Computed values

With r2SCAN+rVV10, we obtain for a surface Co atom (bonded to 9 Co, and to Cl of the adsorbate; 0.1 Å above the adsorbate-free surface's top heavy atom; one of 4 alike) beside intact adsorbed ZrCl4 on bare Co(0001) slab (adsorbed at a surface density of 1.19 × 10¹⁴ per cm²) a length of the shortest cobalt–cobalt bond of 2.42 Å, a largest bonded Co–Co distance of 2.51 Å and a Co–Cl bond length to the adsorbate of 2.53 Å.